First-principles data

LAK run on W₂MoSi₅Ge [C2] (remark: doubtful: it includes the strain energy of another functional's geometry) finished: energy of mixing from W2MoSi6 and W2MoGe6 in the C222 structure = 14.76 meV/atom
PBE+D3(BJ) run on ZrSnS₂Se₂ [Pm], isolated sheet, thickness of 3 layers finished: mean distance to the nearest neighbour = 2.588 Å, height between the outermost atoms = 15.14 Å, mean spacing of the layers = 5.954 Å
r²SCAN+D3(BJ) run on ZrTiO₄ (zirconium titanate) [I4̄m2], (100) surface plane, film thickness 9.7 Å finished: electron affinity = 3.85 eV
rev-vdW-DF2 run on Cr2Cl3Br3 [R3], sheet, 1 layer finished: largest spin moment on one atom = 2.875 μB
PET-OMat-S+D3(BJ) (machine-learned potential) run on Na₂Sr₂CS [P6̄], neutral Cᵢ, 36 atoms per supercell, pure elements as reference finished: formation energy = -0.63 eV
DFT (PBEsol) run on Na3VO4 [I-42m] finished: formation energy = -2.17 eV per atom; vs experiment: Na3VO4 (phase not stated): formation enthalpy = -420.2 kcal/mol (298 K)
SCAN run on epsilon-molybdic anhydride, isolated sheet, thickness of 2 layers finished: ionization energy = 8.88 eV; vs experiment: MoO3 (Pnma): ionisation energy = 9.5 eV
DFT (PBE) run on FePt₂Ni [P4/mmm] finished: lattice constant a = 3.866 Å, lattice constant c = 3.678 Å; vs experiment: a = 3.871, c = 3.635 Å (ferronickelplatinum)